Simulation summary

B3LYP-D4/C-PCM with 12 explicit outer waters gives [Zr(C3H2O4)(OH)2(H2O)4] (solvent: water) (dodecahedral, singlet, ligand bound by 2 carboxyl O; ligand, in any protonation state: malonate) a mean bond length from Zr to the ligand's carboxyl O of 2.205 Å, a mean bond length from Zr to hydroxide of 2.091 Å, a mean bond length from Zr to water of 2.338 Å, a number of hydrogen bonds donated to the outer waters of 7 and a number of hydrogen bonds accepted from the outer waters of 6. B3LYP-D4/C-PCM with 12 explicit outer waters gives aqueous [Zr(C2H3O2)(OH)(H2O)6]²⁺ (dodecahedral, singlet, ligand bound by 1 carboxyl O; ligand, in any protonation state: acetate) a mean bond length from Zr to the ligand's carboxyl O of 2.180 Å, a mean bond length from Zr to hydroxide of 2.068 Å, a mean bond length from Zr to water of 2.275 Å, a number of hydrogen bonds donated to the outer waters of 11 and a number of hydrogen bonds accepted from the outer waters of 3. B3LYP-D4/C-PCM with 12 explicit outer waters gives aqueous [Zr(C2H3O2)(OH)3(H2O)2] (octahedral, singlet, ligand bound by 1 carboxyl O; ligand, in any protonation state: acetate) a mean bond length from Zr to the ligand's carboxyl O of 2.166 Å, a mean bond length from Zr to hydroxide of 2.014 Å, a mean bond length from Zr to water of 2.314 Å, a number of hydrogen bonds donated to the outer waters of 4 and a number of hydrogen bonds accepted from the outer waters of 6.